C49 TiSi2 [Cmcm] was studied in r2SCAN meta-GGA, where its energy of the cheapest swap of two unlike atoms equals 3.93 eV.

Within r²SCAN+rVV10, SrOsSi [P4/nmm] (elements: metals) is found to have an energy of the cheapest swap of two unlike atoms of 3.12 eV.

Within r2SCAN meta-GGA, SrMg2Ge2 [I4/mmm] (elements: metals) is found to have an energy of the cheapest swap of two unlike atoms of 1.97 eV.

Li4ZnN2 [R-3m] (elements: metals) was studied in r2SCAN meta-GGA, where its energy of the cheapest swap of two unlike atoms equals 1.07 eV.

Within r²SCAN+rVV10, Ag3NbTe4 [P-43m] (elements: metals) is found to have an energy of the cheapest swap of two unlike atoms of 2.41 eV.

Within r2SCAN meta-GGA, LiSiB [P63mc] is found to have an energy of the cheapest swap of two unlike atoms of 1.51 eV.

Sr4IrO6 [R-3c] was studied in r2SCAN meta-GGA, where its energy of the cheapest swap of two unlike atoms equals 2.81 eV.

TiTcSi [P-62m] (elements: metals) was studied in DFT-LDA, where its energy of the cheapest swap of two unlike atoms equals 1.93 eV.

A15 V3Pt [Pm-3n] (elements: metals) was studied in r2SCAN meta-GGA, where its energy of the cheapest swap of two unlike atoms equals 0.80 eV.

PrEr3S6 [P21/m] was studied in r2SCAN meta-GGA, where its energy of the cheapest swap of two unlike atoms equals 0.54 eV.

ScNi3 [R-3m] was studied in r2SCAN meta-GGA, where its energy of the cheapest swap of two unlike atoms equals 1.67 eV.

Within r²SCAN+rVV10, CsBe4As3 [P4/mmm] (elements: metals) is found to have an energy of the cheapest swap of two unlike atoms of 3.48 eV.